Calculated properties

Q: What does CCSD(T)//ωB97X-D3(BJ) give for the gas-phase dissociative ionization e⁻ + SiEtCl3 → SiEtCl2⁺ + Cl + 2 e⁻ (remark: not checked against measurements)?
A: The E_th (thermochemical, 0 K) is 11.96 eV.

Task: estimate the ωB97M-V//ωB97X-D3(BJ) result for the gas-phase dissociative ionization e⁻ + HfCl3(NHtBu) → HfCl2(NHtBu)⁺ (rearranged) + Cl + 2 e⁻ (remark: not checked against measurements).
Answer: E_th (thermochemical, 0 K) 11.72 eV

Task: estimate the r2SCAN-D4//ωB97X-D3(BJ) result for dissociative electron ionisation of an isolated MnO(OH) molecule into MnO⁺, neutral OH and 2 outgoing electrons (remark: not checked against measurements).
Answer: E_th (thermochemical, 0 K) 12.39 eV

Task: estimate the B2GP-PLYP-D3(BJ)//ωB97X-D3(BJ) result for the gas-phase dissociative ionization e⁻ + CpH → Cp + H⁺ + 2 e⁻ (parent molecule: cyclopentadiene) (remark: this method's mean absolute error is over its lab check's limit).
Answer: E_th (thermochemical, 0 K) 16.98 eV

Task: estimate the PBE0-D3(BJ)//ωB97X-D3(BJ) result for the gas-phase dissociative ionization e⁻ + SnCl2(NHMe2) → SnCl2⁺ + HNMe2 + 2 e⁻ (remark: not checked against measurements).
Answer: E_th (thermochemical, 0 K) 11.01 eV

Q: What does CCSD(T)//ωB97X-D3(BJ) give for the gas-phase dissociative electron attachment e⁻ + ZrF2Cl2 → ZrF2Cl + Cl⁻ (remark: not checked against measurements)?
A: The E_th (thermochemical, 0 K) is 1.48 eV.

Task: estimate the ωB97M-V//ωB97X-D3(BJ) result for the gas-phase dissociative electron attachment e⁻ + ReO3(OMe) → ReO2(OMe) + O⁻ (remark: not checked against measurements).
Answer: E_th (thermochemical, 0 K) 4.15 eV

Q: What does ωB97M-V//ωB97X-D3(BJ) give for the gas-phase ion-pair formation e⁻ + Si(OMe)3(OAc) → Si(OMe)2(OAc)⁺ + OCH3⁻ + e⁻ (remark: not checked against measurements)?
A: The E_th (thermochemical, 0 K) is 8.97 eV.